{"compound": "vacuum-separated HfO₂ (111) slab containing 6 cation planes and constructed from the non-centrosymmetric orthorhombic structure (space group Pca2_1)", "system": "polar axis c, with 1 × (OH⁻ added on the positive face and H⁺ added on the negative face), doped with 1 La for Hf and 1 interstitial H per 45 Å² cell, dopants in the outermost cation layer at the polarization's positive face", "method": "r2SCAN+rVV10", "remark": "not checked against measurements; includes a lasting rearrangement of the host; sensitive to the arrangement of H", "doping-induced change in the vacuum level difference (positive polar surface minus negative polar surface) [eV]": -0.74}
{"compound": "gaseous MoCl2(CO)", "system": "name: carbonyldichloromolybdenum", "method": "binary-encounter-Bethe (BEB) theory on G0W0 levels//ωB97X-D3(BJ)", "remark": "not checked against measurements; a ground state's spin is unsure", "total EI cross section (10 eV) [Å²]": 0.180, "total EI cross section (12 eV) [Å²]": 0.784, "total EI cross section (15 eV) [Å²]": 3.01, "total EI cross section (20 eV) [Å²]": 6.48, "total EI cross section (30 eV) [Å²]": 11.2, "total EI cross section (50 eV) [Å²]": 14.7}
{"compound": "Ru_i (intralayer) in free-standing monolayer 2H-WS₂", "method": "HSE06", "remark": "the same atoms are lower as another defect; its charges may be different centres; such values missed their lab check", "(0/+1) CTL above the VBM [eV]": 0.47, "donor ionization energy (0/+1) [eV]": 1.90, "(+1/0) transition level referenced to vacuum [eV]": -5.65, "acceptor ionization energy (−1/0) [eV]": 2.52, "(−1/0) CTL below the CBM [eV]": -0.16, "(0/-1) transition level referenced to vacuum [eV]": -3.59}
{"compound": "single In adatom on Si(100)-(2×1), with one OH and one H on each dimer, and every OH on the same side of the row", "method": "transition-state theory on HSE06//r2SCAN+rVV10 with r2SCAN+rVV10's prefactor", "remark": "the same calculation in r2SCAN+rVV10 missed its lab check on barriers; may depend on the cell and k-mesh", "surface-diffusion hop rate per path, second-lowest-barrier direction, 25 °C [s⁻¹]": 99, "surface-diffusion hop rate per path, second-lowest-barrier direction, 100 °C [s⁻¹]": 11000, "surface-diffusion hop rate per path, second-lowest-barrier direction, 250 °C [s⁻¹]": 2.2e+06, "surface-diffusion hop rate per path, second-lowest-barrier direction, 400 °C [s⁻¹]": 4.1e+07}
{"compound": "aluminium nitride", "system": "Ga-Zn pair (Ga_Al–Zn_Al), charge +1, spin 1, about Cs symmetry, nucleus: N with 3 Al at 1.87 to 1.91 Å and 1 Zn at 1.93 Å, 3.27 Å from the atom with the most spin, mean of 2 alike", "method": "HSE06", "principal component of A(¹⁴N) with the smallest absolute value [MHz]": -0.65, "¹⁴N principal hyperfine coupling constant (middle by magnitude) [MHz]": -2.42, "largest-magnitude principal component of the nitrogen-14 hyperfine interaction [MHz]": 9.75, "core-polarization correction to the ¹⁴N Fermi-contact hyperfine coupling [MHz]": -4.58}
{"compound": "interstitial Rh in amorphous HfAl₂O₅", "system": "charge state 0, ground-state site in each structural model, averaged over models", "method": "r2SCAN+rVV10 on r2SCAN geometries", "remark": "not checked against measurements; a learned potential made the glass; the glass settled further in some cells", "solution energy referenced to bulk Rh [eV]": 2.52, "E_sol (ref. free Rh atom) [eV]": -3.27}
{"compound": "gaseous Mo(C12H10N3)2(NtBu)2 (C12H10N3 has SMILES c1ccc(N=N[N-]c2ccccc2)cc1)", "system": "from the crystal with space group P21/c, 4 formula units per primitive cell", "method": "r2SCAN on an unrelaxed geometry taken from a crystal", "energy gap E(S = 1) − E(S = 0) [kJ mol⁻¹]": 193}
{"compound": "reaction Ir(CH2CHCHCH2)Cp(g) + 2/3 O2(g) → Ir(s) + CpH(g) + 5/6 CH2CHCHCH2(g) + 2/3 CO2(g)", "method": "rev-vdW-DF2", "remark": "this method missed its lab check, putting depositions too far uphill", "reaction energy (electronic) [eV]": -3.34, "Gibbs reaction energy at 200 °C, all gases at 1 bar each [eV]": -4.09, "Gibbs reaction energy at 300 °C, all gases at 1 bar each [eV]": -4.24, "Gibbs reaction energy at 400 °C, all gases at 1 bar each [eV]": -4.39}
{"compound": "thermal Rh ALD on Rh(211) using Rh(EtCp)(chd) and NH₃", "system": "doses: 10 Pa for 2 s then 100 Pa for 10 s, with 5 s purges, chd: 1,3-cyclohexadiene", "method": "a mean-field microkinetic model on RPBE//rev-vdW-DF2 (worse than guessing on published processes)", "remark": "this model missed its lab check; every site acts as a step edge in the model; the precursor already loosens a ligand as it lands; the model has no sink for the precursor's carbon, so any that stays limits growth; unlimited, CVD-like growth from an endless supply of gas, with solid C favoured", "net growth per cycle (GPC) of Rh at 200 °C [atoms/nm²]": 1.2, "net growth per cycle (GPC) of Rh at 300 °C [atoms/nm²]": 1.0, "net growth per cycle (GPC) of Rh at 400 °C [atoms/nm²]": 1.2}
{"compound": "monoclinic hafnium(IV) oxide", "space_group": "No. 14", "system": "W-O pair (W_Hf–Oᵢ), charge +1, spin 1/2, about C1 symmetry, nucleus: Hf with 7 O at 2.05 to 2.27 Å, 3.05 Å from the atom with the most spin", "method": "HSE06", "remark": "this charge is never the stable one; the isotropic part lacks core polarization", "¹⁷⁷Hf A-tensor eigenvalue of smallest magnitude [MHz]": -10.1, "principal component of A(¹⁷⁷Hf) with the second-largest magnitude [MHz]": -10.6, "¹⁷⁷Hf principal hyperfine coupling constant (largest in magnitude) [MHz]": -11.4}
{"compound": "single Ca atom inserted into an amorphous SiCN:H network with 21 at.% H", "system": "charge state 0, ground-state site in each structural model, averaged over models", "method": "r2SCAN", "remark": "not checked against measurements; the glass is a bond-switching model; the guest binds to a flaw of the glass in some cells; the glass settled further in some cells", "solution energy referenced to bulk Ca [eV]": -3.51, "E_sol (ref. free Ca atom) [eV]": -5.62}
{"compound": "beta-Ga2O3", "space_group": "C2/m", "system": "Cl on O's site next to Mg on Ga's site, charge +1, spin 1/2, on the O site with 3 Ga at a mean 1.91 Å and the Ga site with 6 O at a mean 2.00 Å, about C1 symmetry, nucleus: Ga with 6 O at 1.93 to 2.09 Å, 2.09 Å from the atom with the most spin", "method": "HSE06", "remark": "the isotropic part lacks core polarization", "gallium-69 contact hyperfine constant [MHz]": -41.4, "b(⁶⁹Ga) (axial hf term, A∥ = a + 2b) [MHz]": -0.39}